Calculated properties

Crystal & Space group & System & Functional & Remark & Result \\
\hline
ScAl4As5 & I-4 & - & DFT-r2SCAN & - & softest optical mode frequency at q = 0 (negative if unstable) 99.03 1/cm \\
monoclinic KAgO₂ & C2/c, monoclinic & (001) in-plane biaxial strain of +1.5%, no out-of-plane cell relaxation & r2SCAN+D4 & - & strain energy 1.669 meV/atom; average in-plane stress (tensile positive) 0.890 GPa \\
rhombohedral CsFeF₆ & R3̄m, rhombohedral & - & MACE-MPA-0+D3(BJ) (machine-learned potential) & doubtful: it relaxed to a cell whose proportions differ from the given one's by over 8% & G_Hill 12.24 GPa; modulus of elasticity (Hill average) 30.98 GPa; elastic stiffness coefficient c11 44.47 GPa; elastic stiffness coefficient c12 24.28 GPa; elastic stiffness coefficient c13 8.99 GPa; elastic stiffness coefficient c33 32.36 GPa \\
tetragonal Fe₂PtPd & P4/mmm, tetragonal & (001) plane strained biaxially by +2.4% & vdW-DF & - & density of states N(E) averaged over approximately E_F ± 0.2 eV 0.791 states/eV per atom; average Fermi velocity 3.762 10⁵ m/s; spin polarisation in the vicinity of the Fermi level -65.79 %; maximum local spin moment 2.988 μB \\
orthorhombic SnPb₅Si₂ & Amm2, orthorhombic & - & r2SCAN+SOC & - & atomic volume 34.8 A^3/atom \\
tetragonal ordered CuIn₀.₅Ga₀.₅Se₂ & I4̄, tetragonal & - & DFT-r2SCAN & - & softest optical mode frequency at q = 0 (negative if unstable) 55.64 1/cm; ε_∞ (isotropic average) 6.843; polarization-averaged long-wavelength refractive index 2.616 \\
In2Al2P3Sb & Pmm2 & - & rev-vdW-DF2 & doubtful: it includes the strain energy of another functional's geometry & E_f -0.29 eV atom⁻¹ \\
rhombohedral Cs₃TlF₄ & R3m, rhombohedral & - & r2SCAN-L & - & E_f -2.54 eV atom⁻¹ \\
tetragonal K₂AuH₅ & I4mm, tetragonal & - & PET-OMat-S (machine-learned potential) & - & G_Hill 7.01 GPa; modulus of elasticity (Hill average) 17.84 GPa; elastic stiffness coefficient c11 22.88 GPa; elastic stiffness coefficient c12 8.02 GPa; elastic stiffness coefficient c13 8.65 GPa; elastic stiffness coefficient c33 21.77 GPa \\
ZrTiNiSi3 & Amm2 & - & PET-OMat-S (machine-learned potential) & without LO-TO splitting & highest-frequency Γ mode without LO–TO splitting 395 1/cm \\
rhombohedral YZr₃Co₆Al₂ & R3m, rhombohedral & - & PET-OMat-S (machine-learned potential) & - & bulk modulus B 147 GPa \\
orthorhombic In₃AlN₃Sb & Pmm2, orthorhombic & - & DFT-PBEsol & - & bulk modulus B 100 GPa \\